Simulation summary

DFT-r2SCAN predicts that Sn2ZnAuBa (I-4m2) has a CIE L* of 80, an a* value of -4, a CIELAB b* of 0.00 and a metric chroma C*_ab of 4.

DFT-r2SCAN predicts that SnTaTi2 (Cmcm) has a rigidity modulus of 64.3 GPa, a Young's modulus of 168 GPa, a ν of 0.31, a volumetric mass density of 9.17 g/cm3, a hydrostatic bulk modulus of 144 GPa and a universal anisotropy index A^U of 0.24.